Computed values

Within r2SCAN meta-GGA, Si7Ge (P-43m) is found to have a transverse sound velocity v_t of the polycrystalline aggregate of 4.953 km s⁻¹ and an elastic-constant Debye temperature T_D of 595.4 K. KNa5Sb2 (P3m1) was studied in PET-OMAD-S (machine-learned potential), where its transverse sound velocity v_t of the polycrystalline aggregate equals 2.033 km s⁻¹ and its elastic-constant Debye temperature T_D equals 214.0 K. Within PET-OMat-S (machine-learned potential), TaV2Mn3Sn2 (Amm2) is found to have a transverse sound velocity v_t of the polycrystalline aggregate of 2.475 km s⁻¹ and an elastic-constant Debye temperature T_D of 328.2 K. Within PET-OMat-S (machine-learned potential), La2Ni4SiGe3 (Amm2) is found to have a transverse sound velocity v_t of the polycrystalline aggregate of 2.463 km s⁻¹ and an elastic-constant Debye temperature T_D of 317.8 K. HfZrTi2Si8 (Cm) was studied in MACE-MPA-0 (machine-learned potential), where its transverse sound velocity v_t of the polycrystalline aggregate equals 4.396 km s⁻¹ and its elastic-constant Debye temperature T_D equals 582.2 K. Within SevenNet-l3i5 (machine-learned potential), HfGeZrTiO8 (P2) is found to have a transverse sound velocity v_t of the polycrystalline aggregate of 2.827 km s⁻¹ and an elastic-constant Debye temperature T_D of 405.7 K. ZrScAg3Hg3 (Pm) was studied in MACE-MPA-0 (machine-learned potential), where its transverse sound velocity v_t of the polycrystalline aggregate equals 1.492 km s⁻¹ and its elastic-constant Debye temperature T_D equals 182.5 K. Within EAM (force field), Pt2Co2Cu11Ni (I4/mmm) is found to have a transverse sound velocity v_t of the polycrystalline aggregate of 2.270 km s⁻¹ and an elastic-constant Debye temperature T_D of 334.8 K.